crystal & symmetry & system & method & density of electronic states g(E) within roughly 0.4 eV on either side of the Fermi level [states/eV per atom] \\
\hline
AgSn4Sb5 & I4/mmm & - & r2SCAN+SOC & 0.468 \\
NbRh₃ & Pm3̄m & Cu_Rh, 4.17% Cu doping & r2SCAN+D3(BJ)-ATM & 0.610 \\